Q: What does PBEsol give for trigonal Ga3AlN3P in P3m1, no. 156?
A: The electronic density of states near the Fermi level (within about 0.2 eV) is 0.061 states/eV per atom, the arithmetic mean of the Voigt and Reuss shear moduli is 69.63 GPa, the Young's modulus (Voigt–Reuss–Hill average) is 179.6 GPa, the elastic modulus C11 is 230.6 GPa, the elastic modulus C12 is 99.01 GPa and the elastic modulus C13 is 81.57 GPa.

Task: estimate the PBEsol+SOC result for Sc2AsO2 in I4/mmm.
Answer: electronic density of states near the Fermi level (within about 0.2 eV) 0.130 states/eV per atom

Task: estimate the HSE06 result for cubic Nb3Ru in Fm-3m, no. 225 (P = 5 GPa).
Answer: electronic density of states near the Fermi level (within about 0.2 eV) 0.454 states/eV per atom and mean magnitude of the group velocity on the Fermi surface 6.481 10⁵ m/s

Task: estimate the r2SCAN result for orthorhombic Ca6PtAg in Amm2, no. 38 (ε_[010] = +1.5%, uniaxial).
Answer: electronic density of states near the Fermi level (within about 0.2 eV) 0.696 states/eV per atom, E_strained − E_unstrained 0.529 meV per atom and applied uniaxial stress (σ > 0 for tension) 0.409 GPa

Q: What does rVV10 give for rhombohedral Mg2Cu3S4Te in R3m, no. 160 (ε_[0001] = +3%, uniaxial)?
A: The electronic density of states near the Fermi level (within about 0.2 eV) is 0.643 states/eV per atom.

Task: estimate the r2SCAN-L result for rhombohedral FrPtF6 in R-3m, no. 166.
Answer: electronic density of states near the Fermi level (within about 0.2 eV) 1.552 states/eV per atom

Task: estimate the r2SCAN result for Rh2Ni3 in Immm (-1% biaxial strain in the (100) plane).
Answer: electronic density of states near the Fermi level (within about 0.2 eV) 0.972 states/eV per atom, spin polarisation in the vicinity of the Fermi level -62.87 %, largest on-site spin moment 0.951 μB and E_strained − E_unstrained 3.358 meV per atom

Q: What does r2SCAN+D3(BJ)-ATM give for orthorhombic V2CuS4 in Imm2, no. 44 (P = 5 GPa)?
A: The electronic density of states near the Fermi level (within about 0.2 eV) is 0.615 states/eV per atom.

Q: What does PBEsol give for tetragonal W3Mo5 in P-4m2, no. 115 (remark: doubtful: the average over energy may be far from the value at the Fermi level itself, and can even change the other way)?
A: The electronic density of states near the Fermi level (within about 0.2 eV) is 0.564 states/eV per atom.

Task: estimate the r2SCAN result for TiMoCu in P4/nmm (-0.75% biaxial strain in the (100) plane).
Answer: electronic density of states near the Fermi level (within about 0.2 eV) 0.488 states/eV per atom, ħω_p (directional average) 4.622 eV, bulk resistivity × MFP, directional mean 11.62 10⁻¹⁶ Ω m², E_strained − E_unstrained 1.701 meV per atom and direction-averaged in-plane stress σip (positive for tension) -2.530 GPa

Q: What does r2SCAN give for BaZn4Si3 in P4/mmm?
A: The electronic density of states near the Fermi level (within about 0.2 eV) is 0.209 states/eV per atom.

Q: What does r2SCAN give for tetragonal Y2TiNbGe2 in P-4m2, no. 115 (fixed Sc2TiNbGe2 cell) (remark: doubtful: two programs disagree under PBEsol)?
A: The electronic density of states near the Fermi level (within about 0.2 eV) is 0.591 states/eV per atom.

Task: estimate the PBEsol result for rhombohedral La2AsTe in R-3m, no. 166 (+1% (11-20) biaxial strain, out-of-plane dimension fixed).
Answer: electronic density of states near the Fermi level (within about 0.2 eV) 0.450 states/eV per atom, mean magnitude of the group velocity on the Fermi surface 5.295 10⁵ m/s, E_strained − E_unstrained 2.870 meV per atom and direction-averaged in-plane stress σip (positive for tension) 1.469 GPa

Task: estimate the r2SCAN result for tetragonal ZrIn2Ga in I4/mmm, no. 139 (P = 1.5 GPa).
Answer: electronic density of states near the Fermi level (within about 0.2 eV) 0.274 states/eV per atom and mean magnitude of the group velocity on the Fermi surface 7.972 10⁵ m/s

Task: estimate the LDA (VWN) result for YAuIn in P-62m.
Answer: electronic density of states near the Fermi level (within about 0.2 eV) 0.376 states/eV per atom

Q: What does r2SCAN+rVV10 give for orthorhombic NbTiAl in Imma, no. 74?
A: The electronic density of states near the Fermi level (within about 0.2 eV) is 0.884 states/eV per atom.

Q: What does r2SCAN give for Mo2SSe2Te in P3m1?
A: The electronic density of states near the Fermi level (within about 0.2 eV) is 0.382 states/eV per atom.

Q: What does TM give for Zr2Ta2Pt in I4/mmm?
A: The electronic density of states near the Fermi level (within about 0.2 eV) is 0.945 states/eV per atom.

Q: What does r2SCAN give for cubic PtCu in Pm-3m, no. 221?
A: The electronic density of states near the Fermi level (within about 0.2 eV) is 1.202 states/eV per atom and the mean magnitude of the group velocity on the Fermi surface is 3.036 10⁵ m/s.

Q: What does vdW-DF-cx give for HfTi3Cu2 in P4mm?
A: The electronic density of states near the Fermi level (within about 0.2 eV) is 0.586 states/eV per atom.

Q: What does r2SCAN give for rhombohedral WTiC2 in R-3m, no. 166?
A: The electronic density of states near the Fermi level (within about 0.2 eV) is 0.295 states/eV per atom, the mean magnitude of the group velocity on the Fermi surface is 6.242 10⁵ m/s, the ħω_p (directional average) is 5.652 eV, the ħω_p,ab is 6.006 eV, the Drude ħω_p (c-axis component) is 4.870 eV and the bulk resistivity × MFP, directional mean is 10.26 10⁻¹⁶ Ω m².

Q: What does WC give for cubic Pt6AuAs in Fm-3m, no. 225 (fixed Pt6AuSb cell)?
A: The electronic density of states near the Fermi level (within about 0.2 eV) is 1.007 states/eV per atom.

Task: estimate the r2SCAN result for tetragonal TiZr2Ru in I4/mmm, no. 139.
Answer: electronic density of states near the Fermi level (within about 0.2 eV) 0.963 states/eV per atom

Q: What does r2SCAN+D3(BJ) give for orthorhombic Zr3Al in Pmmn, no. 59 (remark: doubtful: the average over energy may be far from the value at the Fermi level itself, and can even change the other way)?
A: The electronic density of states near the Fermi level (within about 0.2 eV) is 0.808 states/eV per atom.

Task: estimate the revTPSS result for Zr2WS2Se4 in P3m1.
Answer: electronic density of states near the Fermi level (within about 0.2 eV) 0.273 states/eV per atom

Q: What does PBEsol+SOC give for hexagonal Ta2Nb3C2N3 in P-6m2, no. 187 (fixed Ta2Mo3C2N3 cell)?
A: The electronic density of states near the Fermi level (within about 0.2 eV) is 0.399 states/eV per atom.

Q: What does HSE06 give for TiTaNbIr in F-43m (-1.5% biaxial strain in the (001) plane)?
A: The electronic density of states near the Fermi level (within about 0.2 eV) is 0.594 states/eV per atom, the mean magnitude of the group velocity on the Fermi surface is 4.356 10⁵ m/s, the E_strained − E_unstrained is 9.779 meV per atom and the direction-averaged in-plane stress σip (positive for tension) is -6.282 GPa.

Q: What does PBEsol give for TiCr2Mn in F-43m?
A: The electronic density of states near the Fermi level (within about 0.2 eV) is 0.658 states/eV per atom, the mean magnitude of the group velocity on the Fermi surface is 4.159 10⁵ m/s, the arithmetic mean of the Voigt and Reuss shear moduli is 93.61 GPa, the Young's modulus (Voigt–Reuss–Hill average) is 248.1 GPa, the elastic modulus C11 is 441.5 GPa and the elastic modulus C12 is 134.1 GPa.

Q: What does HSE06 give for Hf2ZnN in P63/mmc (at 6 GPa)?
A: The electronic density of states near the Fermi level (within about 0.2 eV) is 0.270 states/eV per atom.

Task: estimate the PBEsol result for trigonal HfTa3C2As2 in P3m1, no. 156.
Answer: electronic density of states near the Fermi level (within about 0.2 eV) 0.238 states/eV per atom, arithmetic mean of the Voigt and Reuss shear moduli 141.5 GPa, Young's modulus (Voigt–Reuss–Hill average) 350.7 GPa, elastic modulus C11 368.9 GPa, elastic modulus C12 118.7 GPa and elastic modulus C13 164.8 GPa

Task: estimate the r2SCAN result for HfGaAl in Pmma.
Answer: electronic density of states near the Fermi level (within about 0.2 eV) 0.394 states/eV per atom

Task: estimate the r2SCAN+rVV10 result for ScHfC2 in P63/mmc.
Answer: electronic density of states near the Fermi level (within about 0.2 eV) 0.457 states/eV per atom